First-principles data

Calculations on RhBe (Pm-3m, cubic) with time-dependent r²SCAN yield an energy of the dominant peak in the electron energy-loss spectrum from time-dependent DFT of 26.0 eV. Calculations on Pt3B (Cm) with time-dependent LDA yield an energy of the dominant peak in the electron energy-loss spectrum from time-dependent DFT of 31.7 eV.